Simulation summary

| Formula | Symmetry | System | Theory | Magnetic moment [μB per atom] |
|---|---|---|---|---|
| VFeCoGa | F-43m | -0.8% uniaxial strain parallel to [001] | PBEsol | 0.24 |